Calculated properties

r2SCAN meta-GGA predicts that silver nickelate (C2/m) (remark: the magnetic order is undecided) has a net spin moment of 0.1 μ_B/atom.

r2SCAN meta-GGA predicts that LiCo2O4 (P2/m) has a net spin moment of 0.0 μ_B/atom.